Computed values

Q: What does r2SCAN+rVV10 give for the reaction O-ZrI3* + NH3 → O-ZrI2(NH2)* + HI (co-reactant's ligand exchange; following O-H* + ZrI4 → O-ZrI3* + HI; the grafted Zr is bonded to one O and one OH of the surface) on (101) face of α-cristobalite (SiO2) bearing 4.9 single silanols (≡Si–OH) per square nanometre (periodic cell with a 1.63 nm² cross section)?
A: The length of the new Zr-N bond in the product is 2.05 Å and the length of the new H-O bond in the product is 0.98 Å.